When HCl-induced splitting of Cd(OH)(H₂O)₂-SeH (CdSe model cluster) at its Cd–Se bond under aqueous conditions (3 more waters included explicitly, 1 mol dm⁻³ etchant with its components already associated, metal first takes up the new ligand) is calculated with ωB97M-V/C-PCM//B3LYP-D4 (remark: this method missed its lab check; the change with temperature is unreliable; the metal has fewer neighbors than in many solids, so may react far more easily than its film; the metal may hold too few waters; ωB97M-V's barriers on metals are below measured ones), the log10 of the Eyring rate constant per bond (s⁻¹) at 80 °C and 1 M preassociated etchant is 5.8.

When the F⁻-induced scission of the Sc–O bond of Sc(OH)₂(H₂O)-OSi(OH)₃ (a model cluster for Sc silicate) in water (3 additional explicit water molecules, 1 M etchant, pathway in which the metal first binds the incoming group) is calculated with LC-ωPBE-D3(BJ)/SMD//B3LYP-D4 (remark: this method missed its lab check; the change with temperature is unreliable; the metal has fewer neighbors than in many solids, so may react far more easily than its film; the metal may hold too few waters; ωB97M-V's barriers on metals are below measured ones; forms with a further bridge, which can be much lower, were left out), the log₁₀(k_TST/s⁻¹) per bond (80 °C, [etchant] = 1 M) is 6.2.